Computed values

At the r2SCAN level, Ga1 In1 O3 (R3m, No. 160) (remark: doubtful: it includes the strain energy of another functional's geometry) shows a formation energy from the elements of -1.6 eV/atom.